methylated amorphous SiO2 (a model of SiOCH), with 2.8 Si-CH3 and 1.4 OH per nm², carrying the product of O-H* + Mo(MeCp)(CO)2(NO) → O-Mo(CO)2(NO)* + MeCpH, reaction Mo(CO)2(NO)* + H2 → Mo(CO)(NO)(H2)* + CO, surface cell area 1.45 nm², p = 10 Pa
functional: transition-state theory on r2SCAN+rVV10
remark: not checked against measurements; a lower path may exist; one patch of a glass that a learned potential made; the slab may have a lower form
Arrhenius activation energy referenced to the adsorbed state at 250 °C: 1.90 eV
log10 of the frequency factor for reaction of the adsorbed molecule in s⁻¹ at 250 °C: 13.0
log10 of the first-order rate constant for reaction of the adsorbed species, in s⁻¹, at 250 °C: -5.4
log10 of the rate constant of the reverse reaction in s⁻¹ at 250 °C: 5.7
lg of the reactive collision probability at the surface at 250 °C: -20.2

bare W(110), reaction Hf(NMe2)4 → C8H23HfN4* + H* (by C-H scission; Hf(NMe2)4 = tetrakis(dimethylamido)hafnium) at a full inhibitor layer of pinacolborane (bound by HBpin → BC6H12O2* + ½ H2; 2.7 per nm²), 1.48 nm² cell, gas at 10 Pa
functional: transition-state theory on optB88-vdW//r2SCAN+rVV10
remark: not checked against measurements; with estimated vibrations
Arrhenius activation energy referenced to the adsorbed state at 250 °C: 2.12 eV
log10 of the first-order rate constant for reaction of the adsorbed species, in s⁻¹, at 250 °C: -12.0
lg of the reactive collision probability at the surface at 250 °C: -22.7

clean Ru(0001) surface, reaction HfCl4 → HfCl4* (between the inhibitors) at a full inhibitor layer of butyltrihydroxysilane (bound by Si(nBu)(OH)3 → SiC4H11O3* + ½ H2; 5.1 per nm²), less one molecule per cell,, surface cell area 1.57 nm², p = 10 Pa
functional: transition-state theory on optB88-vdW//r2SCAN+rVV10
remark: not checked against measurements; from a constrained structure, not a true saddle; the reference layer relaxed to a lower form; the top may be a constrained point on the way into the layer; with estimated vibrations
Arrhenius activation energy referenced to the adsorbed state at 250 °C: 0.91 eV
log10 of the first-order rate constant for reaction of the adsorbed species, in s⁻¹, at 250 °C: 3.6
log10 of the rate constant of the reverse reaction in s⁻¹ at 250 °C: -7.0
lg of the reactive collision probability at the surface at 250 °C: -8.4

a-HfO2 with a surface OH coverage of 6.7 per nm², reaction O-H* + Hf(NMe2)4 → O-Hf(NMe2)3* + HNMe2 (Hf(NMe2)4 = tetrakis(dimethylamido)hafnium) at a full inhibitor layer of (dimethylamino)dimethyl(3,3,3-trifluoropropyl)silane (bound by SiMe2(C2H4CF3)(NMe2) + H* → SiC5H10F3* + C2H7N; 1.7 per nm²), surface cell area 1.19 nm², p = 10 Pa
functional: transition-state theory on optB88-vdW//r2SCAN+rVV10
remark: not checked against measurements; a surface atom is drawn up, over an unknown barrier; from a constrained structure, not a true saddle; one patch of a glass that a learned potential made; the top may be a constrained point on the way into the layer; with estimated vibrations
Arrhenius activation energy referenced to the adsorbed state at 250 °C: 0.92 eV
log10 of the first-order rate constant for reaction of the adsorbed species, in s⁻¹, at 250 °C: 0.4
log10 of the rate constant of the reverse reaction in s⁻¹ at 250 °C: 7.2
lg of the reactive collision probability at the surface at 250 °C: -9.7

pristine C54-TiSi2(001), reaction Si(nPr)(OMe)3 → C6H15O3Si* + H* (by C-H scission; Si(nPr)(OMe)3 = trimethoxy(propyl)silane), surface cell area 1.57 nm², p = 10 Pa
functional: transition-state theory on rev-vdW-DF2//r2SCAN+rVV10
remark: this method missed its lab check on sticking probabilities; a lower, reacted state exists; includes a rearrangement of the surface; the slab has a lower form
Arrhenius activation energy referenced to the adsorbed state at 250 °C: 0.82 eV
log10 of the first-order rate constant for reaction of the adsorbed species, in s⁻¹, at 250 °C: 5.2

clean (100)-oriented TiN surface, reaction [C6H6N]* + InMe3 → Me* + [C6H6N]InMe2* (InMe3 = trimethylindium) at a full inhibitor layer of aniline (bound by aniline → C6H6N* + ½ H2; 4.5 per nm²), less one molecule per cell,, surface cell area 1.78 nm², p = 10 Pa
functional: transition-state theory on rev-vdW-DF2//r2SCAN+rVV10
remark: not checked against measurements; with estimated vibrations
Arrhenius activation energy referenced to the adsorbed state at 250 °C: 1.27 eV
log10 of the first-order rate constant for reaction of the adsorbed species, in s⁻¹, at 250 °C: 0.9
log10 of the rate constant of the reverse reaction in s⁻¹ at 250 °C: 6.3
log10 of the forward rate per site in s⁻¹ at 250 °C, ignoring the reverse reaction: -5.6

hydroxylated monoclinic ZrO2(-111), with 4.5 bridging OH per nm², carrying the product of Ru(dmbd)(CO)3 → Ru(dmbd)(CO)2* + CO, reaction Ru(dmbd)(CO)2* + H2 → Ru(dmbd)(CO)2(H2) (which leaves the surface), surface cell area 1.33 nm², p = 10 Pa
functional: transition-state theory on ωB97M-V//r2SCAN+rVV10
remark: not checked against measurements
Arrhenius activation energy referenced to the adsorbed state at 250 °C: 0.76 eV
log10 of the first-order rate constant for reaction of the adsorbed species, in s⁻¹, at 250 °C: 6.4
log10 of the rate constant of the reverse reaction in s⁻¹ at 250 °C: 8.8
Arrhenius activation energy of the gaseous product's desorption step, 250 °C: 0.58 eV
common logarithm of k_des in s⁻¹ for the volatile product at 250 °C: 12.1
lg of the reactive collision probability at the surface at 250 °C: -6.4

bare Cu(111), reaction Ru(chd)(CO)3 → Ru(chd)(CO)2* + CO* (Ru(chd)(CO)3 = tricarbonyl(1,3-cyclohexadiene)ruthenium) at a full inhibitor layer of 3-hexyne (bound by hexyne → C6H9* + ½ H2; 2.7 per nm²), less one molecule per cell,, 1.48 nm² cell, gas at 10 Pa
functional: transition-state theory on r2SCAN+rVV10
remark: not checked against measurements; the inhibitors move aside, over an unknown barrier; with estimated vibrations
Arrhenius activation energy referenced to the adsorbed state at 250 °C: 0.21 eV
log10 of the frequency factor for reaction of the adsorbed molecule in s⁻¹ at 250 °C: 12.5
log10 of the first-order rate constant for reaction of the adsorbed species, in s⁻¹, at 250 °C: 10.5
log10 of the rate constant of the reverse reaction in s⁻¹ at 250 °C: 5.9
log10 of the forward rate per site in s⁻¹ at 250 °C, ignoring the reverse reaction: 3.6

amorphous Ta2O5 with 4.7 OH per nm², carrying the product of O-H* + Ru(acac)3 → O-Ru(acac)2* + Hacac, reaction Ru(acac)2* + H2 → RuH(acac)* + Hacac, surface cell area 1.27 nm², p = 10 Pa
functional: transition-state theory on optB88-vdW//r2SCAN+rVV10
remark: not checked against measurements; a higher saddle may lie on the way; an unconfirmed saddle; from a constrained structure, not a true saddle; one patch of a glass that a learned potential made; the slab has a lower form
Arrhenius activation energy referenced to the adsorbed state at 250 °C: 1.40 eV
log10 of the first-order rate constant for reaction of the adsorbed species, in s⁻¹, at 250 °C: -0.8
log10 of the rate constant of the reverse reaction in s⁻¹ at 250 °C: 12.3

hexagonal-phase La2O3(0001) hydroxylated to 10.0 OH groups/nm², reaction Ru(tmm)(CO)3 → RuC7H6O3* (in which the surface's O-H bond parts; Ru(tmm)(CO)3 = tricarbonyl(trimethylenemethane)ruthenium), surface cell area 1.20 nm², p = 10 Pa
functional: transition-state theory on optB88-vdW//r2SCAN+rVV10
remark: r2SCAN+rVV10 missed its lab check on sticking probabilities; includes a rearrangement of the surface; the slab has a lower form; the surface has many forms, and lower ones may exist
Arrhenius activation energy referenced to the adsorbed state at 250 °C: 0.55 eV
log10 of the first-order rate constant for reaction of the adsorbed species, in s⁻¹, at 250 °C: 6.5
log10 of the forward rate per site in s⁻¹ at 250 °C, ignoring the reverse reaction: 0.2

OH/H-terminated Si(100)-(2×1) (one of each per dimer, all OH on the same side of the dimer row), reaction Ru(tmm)(CO)3 → Ru(tmm)(CO)2* + CO (Ru(tmm)(CO)3 = tricarbonyl(trimethylenemethane)ruthenium), surface cell area 1.18 nm², p = 10 Pa
functional: transition-state theory on rev-vdW-DF2//r2SCAN+rVV10
remark: this method missed its lab check on sticking probabilities
Arrhenius activation energy referenced to the adsorbed state at 250 °C: 1.65 eV
log10 of the first-order rate constant for reaction of the adsorbed species, in s⁻¹, at 250 °C: -2.9
log10 of the rate constant of the reverse reaction in s⁻¹ at 250 °C: 9.0
lg of the reactive collision probability at the surface at 250 °C: -16.4

amorphous Al2O3 with 7.2 F per nm², reaction Ru(PhEt)(Et-chd) → Ru(PhEt)* + Et-chd (Ru(PhEt)(Et-chd) = (1-ethyl-1,4-cyclohexadiene)(ethylbenzene)ruthenium), 1.11 nm² cell, gas at 10 Pa
functional: transition-state theory on r2SCAN+rVV10
remark: this method missed its lab check on sticking probabilities; a higher saddle may lie on the way; a lower path may exist; crowded by its periodic images; one patch of a glass that a learned potential made; the saddle may be that of another motion; the slab has a lower form
Arrhenius activation energy referenced to the adsorbed state at 250 °C: 2.34 eV
log10 of the frequency factor for reaction of the adsorbed molecule in s⁻¹ at 250 °C: 15.6
log10 of the first-order rate constant for reaction of the adsorbed species, in s⁻¹, at 250 °C: -6.9
log10 of the rate constant of the reverse reaction in s⁻¹ at 250 °C: 9.6
lg of the reactive collision probability at the surface at 250 °C: -13.0

amorphous MoO3 with 4.1 OH per nm² (a model of molybdenum's native oxide), reaction O-H* + Hf(MeCp)2Me2 → O-Hf(MeCp)2Me* + CH4 (Hf(MeCp)2Me2 = dimethylbis(methylcyclopentadienyl)hafnium), 1.46 nm² cell, gas at 10 Pa
functional: transition-state theory on optB88-vdW//r2SCAN+rVV10
remark: r2SCAN+rVV10 missed its lab check on sticking probabilities; from a constrained structure, not a true saddle; one patch of a glass that a learned potential made; with estimated vibrations
Arrhenius activation energy referenced to the adsorbed state at 250 °C: 0.40 eV
log10 of the first-order rate constant for reaction of the adsorbed species, in s⁻¹, at 250 °C: 8.2
lg of the reactive collision probability at the surface at 250 °C: -0.1

clean Co(0001) surface, reaction Ru(EtCp)(dmpd) → C14H19Ru* + H* (by C-H scission; Ru(EtCp)(dmpd) = (2,4-dimethylpentadienyl)(ethylcyclopentadienyl)ruthenium), surface cell area 0.84 nm², p = 10 Pa
functional: transition-state theory on r2SCAN+rVV10
remark: this method missed its lab check on sticking probabilities; a lower, reacted state exists; crowded by its periodic images; the saddle may be that of another motion
Arrhenius activation energy referenced to the adsorbed state at 250 °C: 0.52 eV
log10 of the frequency factor for reaction of the adsorbed molecule in s⁻¹ at 250 °C: 12.9
log10 of the first-order rate constant for reaction of the adsorbed species, in s⁻¹, at 250 °C: 7.9
log10 of the rate constant of the reverse reaction in s⁻¹ at 250 °C: -1.9
lg of the reactive collision probability at the surface at 250 °C: 0.0

amorphous WO3 with 4.1 OH per nm² (a model of tungsten's native oxide), carrying the product of Mo(PhEt)2 → Mo(PhEt)* + PhEt, reaction Mo(PhEt)* + H2 → Mo(H2)* + PhEt, surface cell area 1.46 nm², p = 10 Pa
functional: transition-state theory on rev-vdW-DF2//r2SCAN+rVV10
remark: not checked against measurements; a lower path may exist; from a constrained structure, not a true saddle; one patch of a glass that a learned potential made; the precursor's own reaction is doubtful; with estimated vibrations
Arrhenius activation energy referenced to the adsorbed state at 250 °C: 1.15 eV
log10 of the first-order rate constant for reaction of the adsorbed species, in s⁻¹, at 250 °C: 1.1
lg of the reactive collision probability at the surface at 250 °C: -11.9

bare WC(0001), ending in W, reaction [C6H5N]H* + Hf(NMe2)4 → [C6H5N]Hf(NMe2)3* + HNMe2 (Hf(NMe2)4 = tetrakis(dimethylamido)hafnium) at a full inhibitor layer of aniline (bound by aniline → C6H6N* + ½ H2; 3.4 per nm²), 0.88 nm² cell, gas at 10 Pa
functional: transition-state theory on optB88-vdW//r2SCAN+rVV10
remark: not checked against measurements; crowded by its periodic images; the layer has a lower form; with estimated vibrations
Arrhenius activation energy referenced to the adsorbed state at 250 °C: 0.17 eV
log10 of the first-order rate constant for reaction of the adsorbed species, in s⁻¹, at 250 °C: 6.7